| Crystal | Space group | Method | Result | experiment |
|---|---|---|---|---|
| cubic Tm₂CdS₄ (thulium cadmium sulfide) | Fd3̄m, No. 227 | r2SCAN+D4 | crystal density 5.66 g cm⁻³; energy relative to competing phases -20 meV atom⁻¹ | density 5.63 g/cm³ (spinel) |
| SrNb2O6 | P21/c | DFT-r2SCAN | crystal density 5.14 g cm⁻³; energy relative to competing phases -32 meV atom⁻¹; cohesive energy per atom 6.65 eV per atom | density 5.11 g/cm³ (monoclinic, 298 K) |
| tetragonal Sc₂N (scandium nitride) | I4₁/amd, No. 141 | DFT-r2SCAN | crystal density 3.60 g cm⁻³; energy relative to competing phases 68 meV atom⁻¹; cohesive energy per atom 5.68 eV per atom; N(E_F) 0.48 per eV per atom | - |
| T′-CuSm₂O₄ | - | DFT-r2SCAN | crystal density 7.77 g cm⁻³; energy relative to competing phases -15 meV atom⁻¹ | - |
| trigonal TlScCr₂O₈ (thallium scandium chromium oxide) | P3̄m1, No. 164 | r2SCAN+U | crystal density 3.99 g cm⁻³; energy relative to competing phases -36 meV atom⁻¹ | - |
| tetragonal Pd-Zn compound Pd₃Zn | P4/mmm, No. 123 | DFT-r2SCAN | crystal density 11.06 g cm⁻³; energy relative to competing phases 15 meV atom⁻¹; cohesive energy per atom 3.79 eV per atom; N(E_F) 0.46 per eV per atom | - |
| orthorhombic Ni₂B (nickel boride) | Pnma, No. 62 | DFT-r2SCAN | crystal density 8.19 g cm⁻³; energy relative to competing phases 27 meV atom⁻¹; cohesive energy per atom 5.43 eV per atom; N(E_F) 0.56 per eV per atom | Ni2B (CuAl2 type, I4/mcm): density 7.9 g/cm³ |
| rhombohedral ZnSnBiSb (zinc tin bismuth antimonide) | R3m, No. 160 | r2SCAN+rVV10 | crystal density 6.58 g cm⁻³; energy relative to competing phases 84 meV atom⁻¹; cohesive energy per atom 2.58 eV per atom; N(E_F) 0.15 per eV per atom | - |
| tetragonal NaCeMo₂O₈ (sodium cerium molybdenum oxide) | I4̄, No. 82 | r2SCAN+U | crystal density 4.93 g cm⁻³; energy relative to competing phases -27 meV atom⁻¹ | - |
| rhombohedral Ga₄CdSb₄S | R3m, No. 160 | DFT-r2SCAN | crystal density 5.36 g cm⁻³; energy relative to competing phases 8 meV atom⁻¹; cohesive energy per atom 2.89 eV per atom | - |
| tetragonal Cr-Ga compound CrGa₂ | P4/mmm, No. 123 | DFT-r2SCAN | crystal density 6.18 g cm⁻³; energy relative to competing phases 37 meV atom⁻¹; cohesive energy per atom 3.13 eV per atom; N(E_F) 0.50 per eV per atom | - |
| orthorhombic Sr₃Pd₂P₃ (strontium palladium phosphide) | Cmcm, No. 63 | DFT-r2SCAN | crystal density 5.19 g cm⁻³; energy relative to competing phases 34 meV atom⁻¹; cohesive energy per atom 4.08 eV per atom; N(E_F) 0.31 per eV per atom | - |
| ZnSe (zinc selenide) | - | DFT-r2SCAN | crystal density 5.27 g cm⁻³; energy relative to competing phases -527 meV atom⁻¹; cohesive energy per atom 2.85 eV per atom | density 5.264 g/cm³ (cubic, single crystal, 300 K), cohesive energy 2.58 eV per atom (bulk 3D crystal) |
| Ti3SnO8 | Cmmm | DFT-r2SCAN | crystal density 4.99 g cm⁻³; energy relative to competing phases 35 meV atom⁻¹; cohesive energy per atom 6.26 eV per atom | - |
| tetragonal NaCoAs (sodium cobalt arsenide) | P4/nmm, No. 129 | r2SCAN+rVV10 | crystal density 5.06 g cm⁻³; energy relative to competing phases 22 meV atom⁻¹; cohesive energy per atom 3.38 eV per atom; N(E_F) 0.64 per eV per atom | - |
| tetragonal BaAu₂S₂ (barium gold sulfide) | I4₁/amd, No. 141 | DFT-r2SCAN | crystal density 7.29 g cm⁻³; energy relative to competing phases -61 meV atom⁻¹; cohesive energy per atom 4.04 eV per atom | - |